Simulation summary

| Compound | Space group | Case | Functional | Result | expt. |
|---|---|---|---|---|---|
| C49 TiSi$_{2}$ | Cmcm, orthorhombic | +4.5% [100]/[010] shear strain | r2SCAN | calculated band gap 0.00 eV | unstrained TiSi2 (C49, Cmcm): band gap = 0 eV (metallic, no gap) |
| monoclinic TiSn$_{3}$S$_{4}$Se$_{4}$ | C2/m, monoclinic | +2.4% [001] uniaxial strain, lateral dimensions fixed | r2SCAN | avg. NN distance r$_{NN}$ 2.569 Å; shortest S nearest-neighbour distance 2.480 Å; distance from sulfur to the furthest atom in its first coordination sphere 2.618 Å | - |
| trigonal RhCo$_{2}$Ag | P3m1, trigonal | - | PBE | length of lattice vector a 2.683 Å; c-axis lattice parameter 8.694 Å; theoretical density 10.07 g cm⁻³; avg. NN distance r$_{NN}$ 2.524 Å | - |
| cubic CoTiAl | F-43m, cubic | - | SevenNet-l3i5 (machine-learned potential) | mean atomic volume 16.8 Å³ per atom | - |